{"compound": "Bi₂CdS₄ (bismuth cadmium sulfide)", "space_group": "R3̄m, No. 166", "method": "r2SCAN+D4", "E_form [eV per atom]": -0.5}
{"compound": "RbBiO₃ (rubidium bismuth oxide)", "space_group": "Cmcm, No. 63", "method": "HSE06", "E_form [eV per atom]": -1.0}
{"compound": "Ag₂BeSiO₄", "space_group": "I4̄, No. 82", "method": "r2SCAN", "E_form [eV per atom]": -1.9}
{"compound": "NbMoO₄ (niobium molybdenum oxide)", "space_group": "P2/c, No. 13", "method": "r2SCAN+U", "E_form [eV per atom]": -2.6}
{"compound": "SmBi8", "space_group": "P-3m1", "method": "r2SCAN+rVV10", "E_form [eV per atom]": -0.1}
{"compound": "Ca₅In₂Sb₂P₄", "space_group": "Pbam, No. 55", "method": "r2SCAN", "E_form [eV per atom]": -1.0}
{"compound": "Ca₂AuP (calcium gold phosphide)", "space_group": "R3̄m, No. 166", "method": "HSE06", "E_form [eV per atom]": -0.9}
{"compound": "GaAl₆Sb₇ (gallium aluminum antimonide)", "space_group": "R3m, No. 160", "method": "r2SCAN", "E_form [eV per atom]": -0.3}